First-principles data

## MoMnSb (#216)
r2SCAN results
Bader volume averaged over Mo sites: 16.7 Å^3
Bader volume averaged over Mn sites: 12.5 Å^3
Bader volume averaged over Sb sites: 21.6 Å^3

## CsRbNaSb (#164)
r2SCAN+rVV10 results
Bader volume averaged over Cs sites: 43.2 Å^3
Bader volume averaged over Rb sites: 33.7 Å^3
Bader volume averaged over Na sites: 14.5 Å^3
Bader volume averaged over Sb sites: 75.7 Å^3

## CaAlGe (#194)
r2SCAN results
Bader volume averaged over Ca sites: 14.6 Å^3
Bader volume averaged over Al sites: 14.6 Å^3
Bader volume averaged over Ge sites: 38.2 Å^3

## Sc4In3Sn (#25)
r2SCAN results
Bader volume averaged over Sc sites: 13.7 Å^3
Bader volume averaged over In sites: 34.1 Å^3
Bader volume averaged over Sn sites: 36.0 Å^3

## Sc2AgAl8 (#123)
r2SCAN results
Bader volume averaged over Sc sites: 11.6 Å^3
Bader volume averaged over Ag sites: 30.9 Å^3
Bader volume averaged over Al sites: 17.3 Å^3

## NaMg4As3 (#166)
r2SCAN results
Bader volume averaged over Na sites: 10.0 Å^3
Bader volume averaged over Mg sites: 7.2 Å^3
Bader volume averaged over As sites: 48.7 Å^3

## C15H5BBr6F2N2 (#15)
r2SCAN+rVV10 results
Bader volume averaged over C sites: 10.0 Å^3
Bader volume averaged over H sites: 7.2 Å^3
Bader volume averaged over B sites: 1.2 Å^3
Bader volume averaged over N sites: 11.8 Å^3
Bader volume averaged over Br sites: 36.3 Å^3
Bader volume averaged over F sites: 14.9 Å^3

## Zn5Ga6Al (C2/m)
r2SCAN results
Bader volume averaged over Zn sites: 15.3 Å^3
Bader volume averaged over Ga sites: 17.9 Å^3
Bader volume averaged over Al sites: 12.4 Å^3

## Rb2NaBP2 (C2/m)
r2SCAN+rVV10 results
Bader volume averaged over Rb sites: 30.2 Å^3
Bader volume averaged over Na sites: 10.7 Å^3
Bader volume averaged over B sites: 19.0 Å^3
Bader volume averaged over P sites: 40.2 Å^3

## FeO(O2)(SO4) (P-1)
r2SCAN+rVV10 results
Bader volume averaged over Fe sites: 7.2 Å^3
Bader volume averaged over S sites: 3.6 Å^3
Bader volume averaged over O sites: 15.1 Å^3

## Tb2Pt9Ge3 (#15)
r2SCAN results
Bader volume averaged over Tb sites: 14.6 Å^3
Bader volume averaged over Pt sites: 18.8 Å^3
Bader volume averaged over Ge sites: 12.0 Å^3

## CaPt4Ge12 (Im-3)
r2SCAN results
Bader volume averaged over Ca sites: 14.8 Å^3
Bader volume averaged over Pt sites: 22.5 Å^3
Bader volume averaged over Ge sites: 18.3 Å^3

## ordered Ba0.8Sr0.2Br2 (#87)
r2SCAN+rVV10 results
Bader volume averaged over Ba sites: 27.5 Å^3
Bader volume averaged over Sr sites: 20.2 Å^3
Bader volume averaged over Br sites: 39.7 Å^3

## BaMgCuGe2 (I-4m2)
r2SCAN results
Bader volume averaged over Ba sites: 25.9 Å^3
Bader volume averaged over Mg sites: 6.9 Å^3
Bader volume averaged over Cu sites: 18.8 Å^3
Bader volume averaged over Ge sites: 29.6 Å^3

## Mg3ZrCd4 (P4/mmm)
r2SCAN results
Bader volume averaged over Mg sites: 7.2 Å^3
Bader volume averaged over Zr sites: 18.7 Å^3
Bader volume averaged over Cd sites: 31.7 Å^3

## AmSb3O9 (#63)
r2SCAN results
Bader volume averaged over Am sites: 20.0 Å^3
Bader volume averaged over Sb sites: 8.9 Å^3
Bader volume averaged over O sites: 13.6 Å^3

## Cs3CdPu2S6 (#12)
r2SCAN+rVV10 results
Bader volume averaged over Cs sites: 35.2 Å^3
Bader volume averaged over Cd sites: 18.1 Å^3
Bader volume averaged over Pu sites: 19.8 Å^3
Bader volume averaged over S sites: 30.5 Å^3

## Ba3Zn3Al (#12)
r2SCAN results
Bader volume averaged over Ba sites: 33.6 Å^3
Bader volume averaged over Zn sites: 33.3 Å^3
Bader volume averaged over Al sites: 24.6 Å^3

## YCo (R-3m)
r2SCAN+rVV10 results
Bader volume averaged over Y sites: 24.6 Å^3
Bader volume averaged over Co sites: 20.5 Å^3

## Tl2SrCr2O8 (R-3m)
r2SCAN results
Bader volume averaged over Tl sites: 25.2 Å^3
Bader volume averaged over Sr sites: 17.4 Å^3
Bader volume averaged over Cr sites: 7.0 Å^3
Bader volume averaged over O sites: 15.4 Å^3

## Na3MnIn3S8 (#166)
r2SCAN results
Bader volume averaged over Na sites: 9.4 Å^3
Bader volume averaged over Mn sites: 9.6 Å^3
Bader volume averaged over In sites: 15.0 Å^3
Bader volume averaged over S sites: 29.7 Å^3

## Cs2Cd3ScF12 (#166)
r2SCAN results
Bader volume averaged over Cs sites: 42.0 Å^3
Bader volume averaged over Cd sites: 13.7 Å^3
Bader volume averaged over Sc sites: 8.0 Å^3
Bader volume averaged over F sites: 16.9 Å^3

## Cr2Mn3Ga (#123)
r2SCAN results
Bader volume averaged over Cr sites: 13.7 Å^3
Bader volume averaged over Mn sites: 14.0 Å^3
Bader volume averaged over Ga sites: 16.8 Å^3

## La3FeBi (#194)
r2SCAN+rVV10 results
Bader volume averaged over La sites: 26.0 Å^3
Bader volume averaged over Fe sites: 19.0 Å^3
Bader volume averaged over Bi sites: 45.3 Å^3